DFT results

Crystal	Case	Theory	Remark	Result
amorphous WO3 with 4.1 OH per nm² (a model of tungsten's native oxide)	(ethylcyclopentadienyl)(pyrrolyl)ruthenium adsorbed, 1.46 nm² cell, gas at 10 Pa	transition-state theory on HSE06-D3(BJ)//r2SCAN+rVV10	not checked against measurements; one patch of a glass that a learned potential made	log10 of the equilibrium fractional coverage of the molecular (non-dissociated) precursor state at 250 °C, ignoring its reactions -0.6
gaseous Ga(OEt)2⁻	singlet, anion of: diethoxogallium	ωB97X-D3(BJ)	-	Ga Hirshfeld charge -0.03 e; least positive Hirshfeld charge on one ethoxo ligand -0.50 e; most positive Hirshfeld charge on one ethoxo ligand -0.47 e
wet-etch step in which HCl in water breaks the Si-O bond of the SiO₂ cluster model Si(OSiH₃)(OH)₂-OSiH₃	3 extra explicit H2O, [preassociated etchant] = 1 M, associative mechanism	PBE0-D3(BJ)/SMD//B3LYP-D4	this method missed its lab check; in ωB97M-V/SMD it lies below a neighboring minimum, so is no barrier from that side	free energy of activation from the separated reactants to the first transition state at 25 °C (Si–Cl bond formation with 2 hydrogen transfers) 82.7 kJ mol⁻¹
neutral F atom interacting with a neutral Si atom in vacuum	for the lowest state found, signed by the polarity of the silicon end	scalar-relativistic r2SCAN	-	μ(R = 0.1 Å) 3.67 D; μ(R = 0.125 Å) 3.38 D; μ(R = 0.15 Å) -1.91 D; μ(R = 0.2 Å) -2.30 D; μ(R = 0.25 Å) -2.87 D; μ(R = 0.3 Å) -3.45 D